Simulation summary

Formula; Space group; Case; Method; Remark; Result
rutile SnO2; P42/mnm; N on O's site, net spin 2 μB at charge +3 and 1 μB at charge +2; r2SCAN; "it has rearranged away from the named sites; one charge is never the lowest (negative U); one charge would lose its carrier to a band; from an extrapolated curve; such barriers missed their lab check, and real ones can be far lower"; "ΔEb for electron capture, q = +3 (classical, from potential energy curves along the configuration coordinate) 0.04 eV; Marcus activation energy for electron capture by the defect in charge state +3 0.05 eV; Eb (Marcus), hole capture, q = +2 0.41 eV"
In-Ga-Zn oxide (amorphous, 2:3:1 metal atomic ratio); -; "O atom (bonded to 1 In, 2 Ga and 1 Zn; 2.68 Å from the defect) at an O vacancy holding two H (charge 0; as two H on metals; the missing O was bonded to 1 In and 2 Ga; nearest metals In at 1.9 Å, Ga at 2.0 Å, Ga at 2.5 Å, Ga at 3.2 Å and Ga at 3.6 Å)"; HSE06 on r2SCAN geometries; "such values missed their lab check; a learned potential made the glass; includes a lasting rearrangement of the glass"; nuclear quadrupole coupling constant C_Q of ¹⁷O -2.41 MHz
alpha-Al₂O₃; -; substitutional Pt on the Al site, global-minimum configuration found for each charge state; DD-r2SCAN; not checked against measurements; "relaxation volume ΔV_rel of the +1 charge state, Fermi energy at the valence band edge 6.4 Å³; relaxation volume in charge state +1 with the Fermi level at the conduction band minimum 14.4 Å³; dE_f/dε_∥ ((001) biaxial strain, tension positive, charge state +1, EF = E_VBM) -94 meV/%; slope of defect formation energy vs. tensile strain, uniaxial stress along [100], charge +1, Fermi level at the valence band edge -33 meV/%"
amorphous gallium zinc oxide with an atomic Ga:Zn ratio of 2:1; -; "O atom (bonded to 2 Ga and 1 Zn; 2.95 Å from the defect) at an O vacancy (charge +2; the missing O was bonded to 3 Ga; nearest metals Ga at 2.5 Å, Ga at 3.3 Å, Zn at 3.3 Å, Zn at 3.4 Å and Ga at 3.5 Å)"; LAK on r2SCAN geometries; "such values missed their lab check; a learned potential made the glass; includes a lasting rearrangement of the glass; the sign means little, as η is near 1"; nuclear quadrupole coupling constant C_Q of ¹⁷O -5.12 MHz
GaAs(001)-β2(2×4), clean; -; reaction Sb(CH3)3(g) → Sb(CH3)2* + CH3* (dissociative adsorption) at the two atoms of one dimer (bare As and bare As), for a top dimer in a 2.55 nm² periodic cell; RPBE//r2SCAN+rVV10; not checked against measurements; "energy of the product relative to the separated reactants 1.65 eV; energy of the product at the best site found, relative to the separated reactants 0.58 eV"
clean Ir(111); -; band of the Ir-C stretch of CH3 bonded to Ir (one mode per cell) at the reacting site after the step GaMe3 → GaMe2* + Me*, lateral cell size 1.0 nm²; rev-vdW-DF2; "such values missed their lab check in r2SCAN+rVV10; the product may have lower forms"; harmonic frequency 490 1/cm
the aqueous reaction HOCl + SiH4 → HCl + SiH3(OH); -; undissociated molecules at 1 mol/L in pure water, no explicit solvent; r2SCAN-D4/SMD//B3LYP-D4; checked against only a few measurements; reaction Gibbs energy ΔrG at 25 °C -326.4 kJ mol⁻¹
amorphous Al2O3 on β-Ga2O3(-201); -; "O atom (bonded to 1 H at 0.97 Å and 3 Ga at 1.92 to 2.21 Å; bonded to the added H; 5.8 Å into the β-Ga2O3 from the interface) at an O vacancy with added 2 H (charge +2; 2.4 Å into the β-Ga2O3 from the interface) in a stack"; PBEsol ΔSCF on HSE06 geometries; "atoms' shifts narrowly missed their lab check; one small model of the interface; the glass has partly ordered"; "O 1s core-level shift (CLS) relative to the mean line inside the defect-free β-Ga₂O₃ 2.46 eV; initial-state part of the O 1s shift (relative to the mean line inside the β-Ga2O3 without the defect) 1.92 eV; final-state (screening) part of the O 1s shift (relative to the mean line inside the β-Ga2O3 without the defect) 0.54 eV"